| compound | symmetry | case | method | result |
|---|---|---|---|---|
| ordered Na<sub>0.5</sub>Li<sub>0.5</sub>BiSe<sub>2</sub> | No. 99 | - | HSE06@PBE | theoretical band gap 0.46 eV |
| Ta<sub>3</sub>CN<sub>2</sub> | No. 44 | under biaxial strain of +3% in the (001) plane | DFT-PBEsol | lattice constant a 5.994 Å; lattice constant b 9.278 Å; lattice constant c 5.150 Å; density 13.52 g/cm³; mean distance to the nearest neighbour 2.095 Å; shortest distance from C to its first shell of neighbours 2.091 Å |